Computed values

HSE06 hybrid DFT run on Pa3P4 (I-43d, no. 220) finished: density of states within about 0.4 eV of the Fermi energy = 0.773 states/eV per atom
r2SCAN+rVV10 run on NiMg5 (P-62m, no. 189), Ca(Mg) (next to 10 Mg and 2 Ni), sublattice concentration 1/30 finished: energy of substitution = 0.61 eV